Crystal	Symmetry	Case	Functional	Remark	Result
Mo/MoO₂/Mo sandwich with bcc (110) leads and ~14 Å of melt-quenched MoO₂	-	the lowest in energy of 3 small samples, listed from the bottom up, close-packed rows parallel	RPBE	the same calculation in r2SCAN missed its lab check; a learned potential made the glass	rigid W_sep at the weakest rigid cut 1.86 J m-2; relaxed W_sep, weakest rigid-cut plane 0.60 J m-2; rigid W_sep between the lower Mo and the MoO₂ 9.41 J m-2; rigid work of adhesion of the MoO₂/top Mo interface 5.74 J m-2
the bcc Mo(110) / about 4 Å of melt-quenched Mo2O5 / bcc Mo(110) junction	-	the lowest in energy of 3 small samples, listed from the bottom up, close-packed rows parallel	DFT (r2SCAN)	this method missed its lab check; a learned potential made the glass; the film has reacted with the leads	rigid W_sep at the weakest rigid cut 3.48 J m-2; relaxed W_sep, weakest rigid-cut plane 1.00 J m-2; rigid W_sep between the lower Mo and the Mo₂O₅ 8.17 J m-2; rigid work of adhesion of the Mo₂O₅/top Mo interface 6.53 J m-2
CsCl-type RuAl(110) / about 5 Å of melt-quenched TaN / CsCl-type RuAl(110) junction	-	the lowest in energy of 3 small samples, listed from the bottom up, close-packed rows parallel	DFT (r2SCAN)	this method missed its lab check; a learned potential made the glass; the film has reacted with the leads; it has moments that may be an artifact	rigid W_sep at the weakest rigid cut 4.44 J m-2; relaxed W_sep, weakest rigid-cut plane 3.50 J m-2; rigid work of separation (between the lower RuAl and the TaN) 4.44 J/m²; rigid work of separation (between the TaN and the upper RuAl) 4.79 J/m²
Mo/MoO₃/Mo sandwich with bcc (110) leads and ~4 Å of melt-quenched MoO₃	-	mean of 3 small samples, listed from the bottom up, close-packed rows parallel	DFT (r2SCAN)	this method missed its lab check; a learned potential made the glass; the film has reacted with the leads	rigid W_sep at the weakest rigid cut 2.74 J m-2; relaxed W_sep, weakest rigid-cut plane 1.32 J m-2
TiAl₃	I4/mmm, #139	decohesion between adjacent (110) planes, D022 structure, cut between atomic planes 1.35 Å apart, with Al outermost on one side and Ti and Al on the other	r2SCAN+rVV10 on r2SCAN geometries	not checked against measurements; r2SCAN probably overstates the clean faces' magnetism	ideal work of separation W_sep to create two unrelaxed surfaces 4.37 J m-2; peak cohesive stress in unrelaxed cleavage, approximated by the stress at r2SCAN's peak-stress opening 26.5 GPa
the CsCl-type RuAl(110) / about 10 Å of melt-quenched W2C / CsCl-type RuAl(110) junction	-	the lowest in energy of 3 small samples, listed from the bottom up, close-packed rows parallel	RPBE	the same calculation in r2SCAN missed its lab check; a learned potential made the glass	rigid W_sep at the weakest rigid cut 3.84 J m-2; relaxed W_sep, weakest rigid-cut plane 3.67 J m-2; rigid work of separation (between the lower RuAl and the W2C) 4.80 J/m²; rigid work of separation (between the W2C and the upper RuAl) 4.61 J/m²
about 15 Å of melt-quenched TaN sandwiched between fcc Ir(111) contacts	-	mean of 3 small samples, listed from the bottom up, close-packed rows parallel, the two leads twinned	DFT (r2SCAN)	this method missed its lab check; a learned potential made the glass	rigid W_sep at the weakest rigid cut 3.83 J m-2; relaxed W_sep, weakest rigid-cut plane 3.59 J m-2
the bcc Mo(110) / about 10 Å of melt-quenched W2N / bcc Mo(110) junction	-	the lowest in energy of 3 small samples, listed from the bottom up, close-packed rows parallel	DFT (PBEsol)	the same calculation in r2SCAN missed its lab check; a learned potential made the glass; the film has reacted with the leads	rigid W_sep at the weakest rigid cut 5.29 J m-2; relaxed W_sep, weakest rigid-cut plane 4.22 J m-2; rigid W_sep between the lower Mo and the W₂N 5.39 J m-2; rigid work of adhesion of the W₂N/top Mo interface 5.89 J m-2
L12 Al3Sc(111) / about 5 Å of melt-quenched TiN / L12 Al3Sc(111) junction	-	the lowest in energy of 3 small samples, listed from the bottom up, close-packed rows parallel, the two leads aligned	DFT (r2SCAN)	this method missed its lab check; a learned potential made the glass; the film has reacted with the leads	rigid W_sep at the weakest rigid cut 2.55 J m-2; relaxed W_sep, weakest rigid-cut plane 2.39 J m-2; rigid work of separation (between the lower Al3Sc and the TiN) 3.94 J/m²; rigid work of separation (between the TiN and the upper Al3Sc) 6.17 J/m²
C11b WSi2(110) / about 10 Å of melt-quenched TiN / C11b WSi2(110) junction	-	the lowest in energy of 3 small samples, listed from the bottom up, close-packed rows parallel	DFT (r2SCAN)	this method missed its lab check; a learned potential made the glass	rigid W_sep at the weakest rigid cut 3.26 J m-2; relaxed W_sep, weakest rigid-cut plane 2.12 J m-2; rigid work of separation (between the lower WSi2 and the TiN) 3.40 J/m²; rigid work of separation (between the TiN and the upper WSi2) 3.26 J/m²
the bcc Mo(110) / about 10 Å of melt-quenched Ti3SiN4 / bcc Mo(110) junction	-	the lowest in energy of 3 small samples, listed from the bottom up, close-packed rows parallel	DFT (PBEsol)	the same calculation in r2SCAN missed its lab check; a learned potential made the glass	rigid W_sep at the weakest rigid cut 4.25 J m-2; relaxed W_sep, weakest rigid-cut plane 2.97 J m-2; rigid W_sep between the lower Mo and the Ti₃SiN₄ 6.70 J m-2; rigid work of adhesion of the Ti₃SiN₄/top Mo interface 5.72 J m-2
~10 Å melt-quenched W₂N barrier between hcp Ru(0001) contacts	-	the lowest in energy of 3 small samples, listed from the bottom up, close-packed rows parallel	DFT (PBEsol)	the same calculation in r2SCAN missed its lab check; a learned potential made the glass	rigid W_sep at the weakest rigid cut 5.23 J m-2; relaxed W_sep, weakest rigid-cut plane 4.71 J m-2; rigid W_sep between the lower Ru and the W₂N 5.23 J m-2; rigid work of adhesion of the W₂N/top Ru interface 5.80 J m-2
CsCl-type NiAl(110) / about 10 Å of melt-quenched Ti2ON / CsCl-type NiAl(110) junction	-	the lowest in energy of 3 small samples, listed from the bottom up, close-packed rows parallel	RPBE	the same calculation in r2SCAN missed its lab check; a learned potential made the glass	rigid W_sep at the weakest rigid cut 2.35 J m-2; relaxed W_sep, weakest rigid-cut plane 1.77 J m-2; rigid work of separation (between the lower NiAl and the Ti2ON) 2.35 J/m²; rigid work of separation (between the Ti2ON and the upper NiAl) 2.35 J/m²
~10 Å melt-quenched Ta₂N barrier between hcp Ru(0001) contacts	-	the lowest in energy of 3 small samples, listed from the bottom up, close-packed rows parallel	DFT (PBEsol)	the same calculation in r2SCAN missed its lab check; a learned potential made the glass; the film is partly ordered	rigid W_sep at the weakest rigid cut 4.85 J m-2; relaxed W_sep, weakest rigid-cut plane 3.85 J m-2; rigid W_sep between the lower Ru and the Ta₂N 5.65 J m-2; rigid work of adhesion of the Ta₂N/top Ru interface 5.44 J m-2
TiO2	P42/mnm	cleavage on the (110) plane, rutile-type structure, cut between atomic planes 0.71 Å apart, with O outermost on both sides	DFT (r2SCAN)	not checked against measurements	ideal work of separation W_sep to create two unrelaxed surfaces 3.33 J m-2; σ_max of the rigid traction–separation curve 26.0 GPa; separation δ at maximum traction 0.45 angstrom; rigid W_sep per broken bond 2.00 eV
W/Ti₂ON/W sandwich with bcc (110) leads and ~10 Å of melt-quenched Ti₂ON	-	mean of 3 small samples, listed from the bottom up, close-packed rows parallel	DFT (r2SCAN)	this method missed its lab check; a learned potential made the glass; the film has reacted with the leads	rigid W_sep at the weakest rigid cut 3.92 J m-2; relaxed W_sep, weakest rigid-cut plane 2.04 J m-2
about 10 Å of melt-quenched Ti₃SiN₄ sandwiched between fcc Rh(111) contacts	-	the lowest in energy of 3 small samples, listed from the bottom up, close-packed rows parallel, the two leads aligned	DFT (PBEsol)	the same calculation in r2SCAN missed its lab check; a learned potential made the glass	rigid W_sep at the weakest rigid cut 4.13 J m-2; relaxed W_sep, weakest rigid-cut plane 3.94 J m-2; rigid W_sep between the lower Rh and the Ti₃SiN₄ 4.63 J m-2; rigid work of adhesion of the Ti₃SiN₄/top Rh interface 5.18 J m-2
CsCl-type RuAl(110) / about 10 Å of melt-quenched Ti2ON / CsCl-type RuAl(110) junction	-	the lowest in energy of 3 small samples, listed from the bottom up, close-packed rows parallel	DFT (PBEsol)	the same calculation in r2SCAN missed its lab check; a learned potential made the glass; the film is partly ordered	rigid W_sep at the weakest rigid cut 3.87 J m-2; relaxed W_sep, weakest rigid-cut plane 1.86 J m-2; rigid work of separation (between the lower RuAl and the Ti2ON) 4.84 J/m²; rigid work of separation (between the Ti2ON and the upper RuAl) 5.16 J/m²
fcc Cu(111) / about 10 Å of melt-quenched Ta / fcc Cu(111) junction	-	the lowest in energy of 3 small samples, listed from the bottom up, close-packed rows parallel, the two leads aligned	DFT (PBEsol)	the same calculation in r2SCAN missed its lab check; a learned potential made the glass; the film is partly ordered	rigid W_sep at the weakest rigid cut 3.07 J m-2; relaxed W_sep, weakest rigid-cut plane 2.84 J m-2; rigid work of separation (between the lower Cu and the Ta) 3.88 J/m²; rigid work of separation (between the Ta and the upper Cu) 4.03 J/m²
CsCl-type RuAl(110) / about 10 Å of melt-quenched Ti3SiN4 / CsCl-type RuAl(110) junction	-	mean of 3 small samples, listed from the bottom up, close-packed rows parallel	DFT (r2SCAN)	this method missed its lab check; a learned potential made the glass	rigid W_sep at the weakest rigid cut 3.90 J m-2; relaxed W_sep, weakest rigid-cut plane 2.72 J m-2
C	P6₃/mmc, #194	decohesion between adjacent (10-10) planes, graphitic structure, a cut that shares one atomic plane's atoms between the two sides	rev-vdW-DF2 on rescaled r2SCAN+rVV10 geometries	not checked against measurements; this cut was chosen for its relaxed work, and a flat one may break fewer bonds	ideal work of separation W_sep to create two unrelaxed surfaces 12.41 J m-2; maximum cohesive stress σ_max for rigid separation, estimated at the r2SCAN+rVV10 peak position 106.5 GPa
Ga₂O₃	C2/m, #12	decohesion between adjacent (001) planes, β-gallia-type structure, axes b < c < a, β = 104°, cut between atomic planes 0.71 Å apart, with O outermost on both sides	PBEsol on rescaled r2SCAN geometries	not checked against measurements	ideal work of separation W_sep to create two unrelaxed surfaces 4.44 J m-2; peak cohesive stress in unrelaxed cleavage, approximated by the stress at r2SCAN's peak-stress opening 32.0 GPa
the B20 CoSi(001) / about 10 Å of melt-quenched TaN / B20 CoSi(001) junction	-	the lowest in energy of 3 small samples, listed from the bottom up, close-packed rows parallel	DFT (r2SCAN)	this method missed its lab check; a learned potential made the glass	rigid W_sep at the weakest rigid cut 4.08 J m-2; relaxed W_sep, weakest rigid-cut plane 3.52 J m-2; rigid work of separation (between the lower CoSi and the TaN) 4.20 J/m²; rigid work of separation (between the TaN and the upper CoSi) 4.51 J/m²
Al-terminated θ-CuAl2(110) / about 5 Å of melt-quenched TaN / Al-terminated θ-CuAl2(110) junction	-	the lowest in energy of 3 small samples, listed from the bottom up, close-packed rows parallel	RPBE	the same calculation in r2SCAN missed its lab check; a learned potential made the glass; the film has reacted with the leads	rigid W_sep at the weakest rigid cut 2.01 J m-2; relaxed W_sep, weakest rigid-cut plane 1.92 J m-2; rigid work of separation (between the lower CuAl2 and the TaN) 3.04 J/m²; rigid work of separation (between the TaN and the upper CuAl2) 2.30 J/m²